First-principles data

A neutral Cl vacancy (V(Cl)) (site 2 of 2) in AlCl₃ (C2/m) (32-atom supercell at +2.4% equibiaxial strain parallel to (001), Cl-rich growth conditions) was studied in r2SCAN+rVV10 (remark: doubtful: it includes the strain energy of another functional's geometry), where its defect formation energy equals 4.50 eV. Within DFT (PBE), a neutral Li vacancy (V(Li)) (site 1 of 2) in Li₄GeO₄ (Cmcm) (supercell size: 36 atoms, reference: pure elements) (remark: doubtful: it includes the strain energy of another functional's geometry) is found to have a defect formation energy of 4.19 eV. Within SevenNet-0 (machine-learned potential), a neutral Sn interstitial in SnO2 (P42/nmc) (24-atom cell, Sn-rich) is found to have a defect formation energy of 6.54 eV. Within DFT (PBE), a neutral Pb vacancy (V(Pb)) in Pb₄Ru₄O₁₃ (I4̄m2) (supercell size: 42 atoms, reference: pure elements) (remark: doubtful: it includes the strain energy of another functional's geometry) is found to have a defect formation energy of 1.71 eV. Within DFT (PBEsol), a neutral In vacancy (V(In)) (site 1 of 2) in c-In₂O₃ (40-atom cell, In-rich growth conditions) (remark: doubtful) is found to have a defect formation energy of 9.17 eV. Within DFT-LDA, a neutral N interstitial in ScN (Fm-3m) (32-atom cell, N-rich) is found to have a defect formation energy of 3.60 eV. A neutral Si vacancy (V(Si)) (site 2 of 2) in Ge₃Si₂C₃ (P3m1) (supercell size: 32 atoms, reference: pure elements) was studied in DFT (PBE), where its defect formation energy equals -0.09 eV. A neutral Ga vacancy (site 2 of 2) in InGa2AlSe6 (R3) (30-atom cell, from the pure elements) was studied in PBE+D3 (remark: doubtful: it includes the strain energy of another functional's geometry), where its defect formation energy equals 3.37 eV. A neutral S vacancy (V(S)) (site 7 of 8) in MoW₂NbS₈ (P3m1) (supercell size: 36 atoms, reference: pure elements) was studied in MACE-MPA-0 (machine-learned potential) (remark: doubtful: it includes the strain energy of another functional's geometry), where its defect formation energy equals 2.37 eV. Within DFT (PBE), a neutral Sn vacancy (V(Sn)) in SnSiGe₂ (R3m) (supercell size: 28 atoms, reference: pure elements) is found to have a defect formation energy of 1.82 eV. Within PET-MAD-S 1.6+D3(BJ) (machine-learned potential), a neutral Te vacancy (site 4 of 5) in BiSb3SeTe5 (Cm) (30-atom cell, from the pure elements) is found to have a defect formation energy of 1.90 eV. A neutral Ge vacancy (V(Ge)) in rhombohedral GeSe (32-atom cell, Ge-rich growth conditions) was studied in rev-vdW-DF2, where its defect formation energy equals 0.99 eV. Within DFT (PBE), a neutral P vacancy in Al3PAs2 (P3m1) (54-atom cell, from the pure elements) (remark: doubtful) is found to have a defect formation energy of 4.10 eV. A neutral O vacancy (V(O)) (site 2 of 4) in Zr₃HfO₈ (P4̄m2) (supercell size: 48 atoms, reference: pure elements) was studied in MACE-MPA-0 (machine-learned potential), where its defect formation energy equals 4.82 eV. A neutral Al vacancy (V(Al)) in a sheet of AlN (32-atom cell, Al-rich growth conditions) was studied in DFT (PBE), where its defect formation energy equals 9.90 eV. Neutral interstitial O (Oᵢ) in NiCo₂Si₆ (C2/m) (supercell size: 36 atoms, reference: pure elements) was studied in r2SCAN meta-GGA (remark: doubtful: it includes the strain energy of another functional's geometry), where its defect formation energy equals -1.15 eV.